* MnSiO<sub>3</sub> [P2<sub>1</sub>/c, monoclinic]: r²SCAN+U ΔH<sub>f</sub> -2.71 eV atom⁻¹ [lab value: MnSiO3 (P-1): formation enthalpy = -315.7 kcal/mol (298 K, crystalline)]
* BaMg<sub>2</sub>F<sub>6</sub> [Fm-3m, cubic]: HSE06 ΔH<sub>f</sub> -3.78 eV atom⁻¹
* MnPd<sub>2</sub>F<sub>6</sub> [P-31m, trigonal]: HSE06 ΔH<sub>f</sub> -1.87 eV atom⁻¹
* La2IrPt [P-3m1]: r2SCAN ΔH<sub>f</sub> -1.04 eV atom⁻¹
* Ge [P-6m2, hexagonal]: r2SCAN ΔH<sub>f</sub> 0.12 eV atom⁻¹
* CsCl-type CsAu: PBE ΔH<sub>f</sub> -0.32 eV atom⁻¹
* Lu<sub>4</sub>N<sub>2</sub>Se<sub>3</sub> [C2/m, monoclinic]: rev-vdW-DF2 ΔH<sub>f</sub> -1.84 eV atom⁻¹
* KBOS [Cmc2<sub>1</sub>, orthorhombic]: r²SCAN+rVV10 ΔH<sub>f</sub> -1.77 eV atom⁻¹
* KY<sub>2</sub>MnO<sub>5</sub> [Immm, orthorhombic]: r²SCAN+U ΔH<sub>f</sub> -3.04 eV atom⁻¹
* CrO<sub>2</sub>H [Pa-3, cubic]: r²SCAN+rVV10 ΔH<sub>f</sub> -1.89 eV atom⁻¹ [lab value: CrO2H (phase not stated): formation enthalpy = -1.95 eV/atom (298 K)]
* Ag2CdBr4 [I-4]: r²SCAN+rVV10 ΔH<sub>f</sub> -0.62 eV atom⁻¹
* Fe<sub>2</sub>SiO<sub>4</sub>F [P-1, triclinic]: r²SCAN+U ΔH<sub>f</sub> -2.31 eV atom⁻¹